DFT results

- MnCu2Al Heusler alloy (No. 225): DFT (r2SCAN) magnetization M 0.92 μB per atom [expt.: saturation moment per atom = 1.03 μB (Heusler, 0 K)]
- Fe8Al3 (R-3m), (10-11) surface, 3.4 Å film: DFT (r2SCAN) theoretical band-gap energy 0.00 eV
- Zr3Co2PdAl3 (No. 189): r²SCAN+rVV10 ΔH_f -0.61 eV atom⁻¹
- Ag4SnSe5, (001) slab, thickness of about 8 Å, with substitution of the outermost Sn by Zr: DFT (PBEsol) theoretical band-gap energy 0.00 eV
- BaSiTe3 (No. 2): DFT (r2SCAN) ΔH_f -0.88 eV atom⁻¹
- MgHg2Te3 (Imm2), (010) surface, 20.6 Å film: HLE16 theoretical band-gap energy 1.18 eV
- InGa2Te4 (No. 82), Ga_In (q = 0), 35-atom simulation cell: MS0 N(E) within ~0.4 eV of E_F 0.478 states/eV per atom
- Zr4C2TeSe (No. 187), (11-20)-oriented surface, film 6.9 angstroms in thickness: hybrid DFT (HSE06) work function φ 3.64 eV
- RuAl2 (No. 70), C_Al, site fraction 1/32: PET-OMat-S (machine-learned potential) substitutional energy 3.88 eV
- In4Ga3Sb7 (No. 146), Te_Sb (site 2 of 3), site fraction 1/14: DFT (PBEsol) (remark: doubtful) substitutional energy -0.16 eV
- Cs2TlMnCl6, (110) film, about 8 Å thick (on the ordered crystal's own axes), with I for the outermost Cl: hybrid DFT (HSE06) magnetization M 0.40 μB per atom
- FeCuSb2Te2 (No. 26): DFT (PBEsol) (remark: not the ground state) ΔH_f 0.17 eV atom⁻¹
- Al5AsSb4 (No. 44): DFT (r2SCAN) theoretical width of the largest electronic gap close to E_F 1.293 eV, theoretical energy gap between occupied and unoccupied states 1.293 eV
- KBiSSe (No. 160): hybrid DFT (HSE06) a 4.196 Å, lattice parameter c 22.73 Å, ρ 5.163 g/cm^3, mean NN distance 2.968 Å, min. internuclear distance 2.864 Å
- V2Ir9Zn (No. 123): DFT (r2SCAN) a 3.819 Å, lattice parameter c 11.45 Å
- Mg2CdZn2Se5 (No. 44), (1 0 0)-oriented surface, film 8.2 angstroms in thickness: DFT (LDA) (remark: doubtful: it includes the strain energy of another functional's geometry) surface energy per unit area 0.55 J m⁻²
- Y3PdZn3Ge2 (No. 189): r²SCAN+D3(BJ) N(E) within ~0.2 eV of E_F 0.359 states/eV per atom
- Mg2CuAl, (0001) slab, approximately 13 Å thick, indexed in the ordered unit cell, with Cd on the outermost Mg sites: DFT (PBEsol) mean NN distance 2.643 Å, distance between the outermost atomic planes 11.11 Å, shortest interatomic distance between a substituted site and the remainder of the film 2.785 Å
- elpasolite K2NaCrF6, (1 1 0)-oriented surface, film 8.8 angstroms in thickness: DFT (r2SCAN) E_vac − E_CBM 2.44 eV
- PbCd3Se2Te2 (No. 38), (0 1 0)-oriented surface, film 5.0 angstroms in thickness: hybrid DFT (HSE06) theoretical direct band gap 1.827 eV
- Sc8C3Se3O (No. 166), Sc_i (q = 0), 30-atom simulation cell: DFT (LDA) N(E) within ~0.4 eV of E_F 0.442 states/eV per atom
- ScCoZn (No. 157), Ir_Co (next to 6 Sc and 3 Zn), site fraction 1/9: DFT (PBEsol) substitutional energy -1.04 eV
- Zr3Ta4C7 (No. 1), C_i (q = 0), 42-atom simulation cell: DFT (PBEsol) N(E) within ~0.4 eV of E_F 0.279 states/eV per atom
- CuSnF6 (No. 2): vdW-DF magnetization M 0.12 μB per atom
- SrPbTeO6 (P312): revPBE0+SOC theoretical width of the largest electronic gap close to E_F 4.177 eV, theoretical energy gap between occupied and unoccupied states 4.177 eV
- MgAg3, (0001) slab, thickness of about 7 Å, with substitution of the outermost Ag by Zn: DFT (PBEsol) (remark: doubtful) N(E) within ~0.2 eV of E_F 0.441 states/eV per atom
- ScIn6GaN8 (No. 12), V_In (q = 0) (site 1 of 3), 32-site supercell, all Δμ = 0 relative to the elemental phases: optB88-vdW (remark: doubtful: it includes the strain energy of another functional's geometry) defect formation enthalpy ΔH_f 4.24 eV
- ScAlCl6 (No. 146), V_Cl (q = 0) (site 2 of 2), 32-site supercell, all Δμ = 0 relative to the elemental phases: rev-vdW-DF2 defect formation enthalpy ΔH_f 4.07 eV
- NiAs-type NbS: GFN1-xTB (tight binding) N(E) within ~0.4 eV of E_F 1.747 states/eV per atom
- V6CrOs5 (Immm): r²SCAN+rVV10 average volume per atom 13.2 Å3/atom
- Fe5Pt (No. 166), (11-20)-oriented surface, film 5.8 angstroms in thickness: DFT (r2SCAN) (remark: not the ground state) N(E) within ~0.2 eV of E_F 0.750 states/eV per atom, spin polarization around the Fermi energy -71.23 %, largest local magnetic moment (spin contribution) 3.292 μ_B
- NaBi2NbO6 (P21/c), (010) surface, 9.1 Å film: DFT (r2SCAN) E_vac − E_CBM 3.08 eV